compound, system, functional, Hirshfeld charge on the Mo in the first product [e], O-H distance (new bond in the second product) [Å], O-H Mayer bond order (new bond in the second product), Hirshfeld charge on the O in the second product [e]
the gas-phase abstraction Mo(PhEt)2 + OH → Mo(cyclo[C(CH2CH2)CHCHCHCHCH])(PhEt) + H2O, PhEt: ethylbenzene, ωB97X-D3(BJ), 0.24, 0.96, 1.00, -0.33